Simulation summary

trigonal ZnHgSe2 [P3m1, #156]
functional: PET-OMAD-S (machine-learned potential)
remark: without LO-TO splitting
highest zone-center phonon frequency: 207 cm⁻¹

tetragonal Al3PAs2 [I-4m2, #119], (100) face, 4.0 Å film
functional: PBE+D3
theoretical band gap: 1.93 eV

rock-salt ZrN [Fm-3m, #225], (110) face, 6.4 Å film
functional: PBE
density of states within about 0.2 eV of the Fermi level: 0.471 states/eV per atom

monoclinic GeSi4C [Cm, #8], (010) face, 7.1 Å film
functional: PBEsol
mean distance to the nearest neighbour: 2.022 Å
distance between the film's outermost nuclei: 5.969 Å
shortest distance between two atoms: 1.797 Å

rhombohedral GaIn2ScN4 [R-3m, #166], (11-20) face, 8.0 Å film
functional: r2SCAN
work function: 4.44 eV

orthorhombic NiPdGe2 [Pmm2, #25]
functional: PET-OMat-S (machine-learned potential)
lowest optical phonon at the zone centre (negative if imaginary): 97.61 cm⁻¹

rhombohedral Ga5P2As3 [R3m, #160], (11-20) face, 8.0 Å film
functional: PBE
mean distance to the nearest neighbour: 2.404 Å
distance between the film's outermost nuclei: 6.679 Å
shortest distance between two atoms: 2.349 Å

orthorhombic NiFeB2 [Pmc21, #26], (010) face, 7.8 Å film
functional: PBEsol
surface energy: 3.11 J/m²

In3AlGa2P3As3 [P31m]
functional: GFN1-xTB (tight binding)
volume: 24.1 Å³ per atom

trigonal Mg3SSe2 [P3m1, #156], (11-20) face, 4.2 Å film
functional: LDA
theoretical smallest direct gap: 3.271 eV

trigonal In2CS [P3m1, #156], (11-20) face, 3.8 Å film
functional: r2SCAN+SOC
remark: doubtful: it includes the strain energy of another functional's geometry
surface energy: 0.73 J/m²

SnGe [R-3m], (11-20) surface, 6.5 Å film, hydrogen-capped
functional: PBEsol
distance between the film's outermost nuclei other than H: 4.543 Å
shortest distance between two atoms other than H: 2.469 Å

TiO, (10-11) film, about 7 Å thick
functional: AM05
theoretical band gap: 0.00 eV

Ca2N [R-3m], (11-20) surface, 8.9 Å film
functional: r2SCAN
surface energy: 0.94 J/m²

tetragonal Ge2Si [I4/mmm, #139]
functional: LDA (VWN)
remark: doubtful: the k-mesh, or the interpolation on it, may be too coarse
density of states within about 0.2 eV of the Fermi level: 0.444 states/eV per atom
mean Fermi velocity: 11.08 10⁵ m/s

monoclinic Ge3Sn3N8 [Pm, #6]
functional: PBEsol
remark: doubtful
hole mass (harmonic mean over directions): 1.595 m_e